BLYP gives Hg6TeSSe4 [Cm] a mixing enthalpy with respect to Cmc21 Hg3SSe2 and Cmc21 Hg3TeSe2 of 4.469 meV per atom.